HfZrTi4V2Si8 in Cmmm was studied in DFT-PBE, where its enthalpy of formation equals -0.4 eV per atom.
Within optB88-vdW, CuSnO2 in P4/nmm is found to have an average DOS within approximately ±0.4 eV of the Fermi level of 0.301 states/eV per atom.
A neutral missing N atom (next to 3 Al and 1 Ga) in GaAl2N3 in P63mc (simulation box of 48 atoms) was studied in DFT-PBEsol (remark: doubtful: the moment doesn't fit the electron count, so bands are partly filled on this k-mesh), where its total magnetic moment per cell equals 0.500 Bohr magnetons and its largest single-site spin moment (m_max) equals 0.045 Bohr magnetons.
A (0001) slab of Te-I (9.9 Å thick layer) was studied in rSCAN, where its calculated band-gap energy equals 0.0 eV. Experiment gives bulk Te (hexagonal, P3121) a band gap of 0.33 eV.
Within DFT (LDA), a (10-10) slab of wurtzite SiC (hydrogen-terminated film, 5.3 Å thick) is found to have a slab thickness between the outermost non-H nuclei of 3.483 Å and a minimum pair distance r_min (H atoms omitted) of 1.859 Å.
Within DFT-PBEsol, Au3AsS3 in R3c is found to have an a of 10.55 Å and a unit cell dimension c of 8.975 Å.
Neutral Au on the In site (site 3 of 5) in Au4In7Sb in Amm2 (simulation box of 24 atoms) was studied in LAK, where its average DOS within approximately ±0.4 eV of the Fermi level equals 0.312 states/eV per atom.
Neutral Se on the S site (site 1 of 2) in In4TeSe2S in P3m1 (vs. pure elements, 48 atoms/cell) was studied in DFT-PBE (remark: doubtful: it includes the strain energy of another functional's geometry), where its formation energy E_f equals 0.0 eV.
Neutral As on the Ge site (site 2 of 2) in Ge2SbAsTe5 in P3m1 (vs. pure elements, 36 atoms/cell) was studied in rev-vdW-DF2, where its formation energy E_f equals 0.7 eV.
A neutral Se-on-W antisite in WMoSSe3 in P3m1 (24-atom cell, from the pure elements) was studied in rev-vdW-DF2, where its formation energy E_f equals 5.0 eV.
Within DFT-PBE, a (110) slab of CoNi3B2 in Fmm2 (3.6 Å thick layer) is found to have a surface energy σ of 2.3 J m-2.
Within vdW-DF2, Zn2STe in P3m1 is found to have a volume per atom of 27 Å^3/atom.